Calculated properties

- Si (silicon), substitutional B atom neighboring a substitutional Pt atom, charge 0, Cs but nearly C3v symmetry, local vibrational mode: the 2nd highest of 2: HSE06 at r²SCAN's lattice ω_harm (64-site cell, 1 k-point) 569 cm^-1
- quartz (silica) (space group P3221), Si vacancy neighboring interstitial H, charge -3, C1 symmetry, local vibrational mode: the highest of 3, mainly a stretch of O-H: RPBE at r²SCAN's lattice (remark: may depend on the cell's size and k-points; rough, as the stretch pulls hard on its neighbours) harmonic vibrational frequency 2181 cm^-1